DFT results

compound  case  theory  remark  result
(0001) face of AlN with three quarters of its outermost aluminum atoms bound to NH₂ and the remainder to NH₃  Cl atom (in Cl5Si2; bonded to Si; one of 5 alike) of reacted Si2Cl6 (split into Cl5H2NSi2 (with NH2 from the slab, with no bond to the surface) and Cl (on Al)), 1.00 nm⁻² coverage  PBEsol ΔSCF on r2SCAN+rVV10 geometries  its lab check passed, but had no case like this; the slab has an unscreened polarization field; the slab's own field lowers the top's lines by roughly 0.55 eV against the substrate's; other products may be lower  core-level Cl 2p3/2 binding energy (from the vacuum level of the adsorbate-free surface, calibrated to one measured line) 204.53 eV
clean NiSi(010) facet (space group No. 62 in the Pnma setting, shortest lattice vector b)  inhibitor layer of (dimethylamino)trimethylsilane (bound by SiMe3(NMe2) → SiC5H14N* + ½ H2), simulation cell cross-section 1.13 nm²  r2SCAN+rVV10  this method missed its lab check on layers' densities and losses; another form might fill its gaps; the full layer is bonded otherwise than a lone molecule; the slab has a lower form  reaction energy per added molecule (from 0 to 0.9 per nm²) -1.83 eV; reaction energy per added molecule (from 0.9 to 1.8 per nm²) -0.47 eV
unsupported (100) slab of rutile TiO₂ (space group P42/mnm) containing 6 cation layers  adsorbate-free  r2SCAN+rVV10  not checked against measurements  mean cation Bader charge in cation layer 1 (counted from the surface, mean of both faces) 2.27 e; mean cation Bader charge in cation layer 2 (counted from the surface, mean of both faces) 2.35 e; mean cation Bader charge in cation layer 3 (counted from the surface, mean of both faces) 2.36 e
Y,Si-codoped polar orthorhombic (Pca2_1) HfO₂ with Y on 12.5% and Si on 6.25% of the cation sites and compensating vacancies on 3.12% of the O sites  σ = 0, Hf₂₆Y₄Si₂O₆₂ SQS (one configuration), monodomain, direction 1 = longest axis, direction 3 = +P defined from the fluorite structure  HSE06  not checked against measurements; the polar phase is strongly distorted; functionals disagree widely  piezoelectric constant e33 -1.41 C/m²
GaN (gallium nitride)  copper substitutional on gallium (Cu_Ga), charge -1, spin 1/2, about Cs symmetry, nucleus: Cu with 4 N at 1.96 to 2.05 Å, part of the defect and with the most spin  PBEsol on HSE06 geometries  not a gapped ground state in this method  net spin on the atom (in its Voronoi cell) 0.513 electrons
the gas-phase ligand exchange GeCl4 + Al(C2H5)3 → GeCl3CH2CH3 + Al(C2H5)2Cl  -  ωB97X-D3(BJ)  -  Ge-C distance (new bond in the first product) 1.93 Å; Ge-C Mayer bond order (new bond in the first product) 1.04; Hirshfeld charge on the Ge in the first product 0.42 e; Al-Cl distance (new bond in the second product) 2.11 Å; Al-Cl Mayer bond order (new bond in the second product) 1.14; Hirshfeld charge on the Al in the second product 0.56 e
amorphous SiO₂ (OH/Si = 1/6, modeled as Si₃₆O₇₅H₆)  reaction Si-O + HCl → Si-Cl + H-O of one molecule with one Si-O bond, initial structure without the molecule, one site selected for a low TS, d(Si–O) = 1.61 Å, ∠Si–O–Si = 140°, neighbors: 4 O (attacked Si), 2 Si (leaving O)  r2SCAN+rVV10  the glass is a bond-switching model  Bader charge of the attacked Si 3.26 e; Bader charge of the leaving O -1.62 e
amorphous HfSiO4  reaction Hf-O + HCl → Hf-Cl + H-O of one molecule with one Hf-O bond, at one 2.11 Å bond picked as typical, with the attacked Hf bonded to 6 O, and the leaving O to 1 Si and 2 Hf at angles of 92° and 135° to the bond  transition-state theory on r2SCAN+rVV10  not checked against measurements; a learned potential made the glass; the attacked bond doesn't fully break; no tunnelling or back reaction  log10 of the prefactor in s⁻¹ (including the zero-point term, 25 °C) 13.2; log10 of the prefactor in s⁻¹ (including the zero-point term, 400 °C) 13.3; log10 of the prefactor in s⁻¹ (including the zero-point term, 900 °C) 13.3
SeCl⁻ formation through loss of neutral CF₃ in DEA to gaseous Se(CF₃)Cl  -  PBE0-D3(BJ)//ωB97X-D3(BJ)  not checked against measurements  thermochemical threshold energy at 0 K 0.07 eV
tetragonal (P42/nmc) ZrO2 with Al on 12.5% of the cation sites and compensating vacancies on 3.12% of the O sites, with the dopants filling adjacent cation planes in turn, normal to the polar phase's a axis  stress-free, Zr28Al4O62 cell  GGA-PBEsol  not checked against measurements  shortest edge of the pseudocubic cell 5.044 Å; middle edge of the pseudocubic cell 5.061 Å; longest edge of the pseudocubic cell 5.160 Å
RuCp2 adsorbed on bare monoclinic HfO2(001)  molecular adsorption, coverage 0.95 nm⁻²  r2SCAN+rVV10  not checked against measurements; the surface is metastable, as it has a lower form; a bond of the surface opens  adsorption energy (negative if bound) -1.31 eV
Cu adatom on free-standing single-layer 1H-MoS₂ containing three empty S columns about one ring  saddle-point geometry for through-sheet diffusion  r2SCAN+rVV10  -  distance from the sheet's mid-plane 0.00 Å; Bader charge of Cu -0.46 e; Hirshfeld moment of Cu 0.06 μB; net spin moment 1 μB; shortest Cu-Mo distance 2.25 Å; deformation energy of the sheet 1.20 eV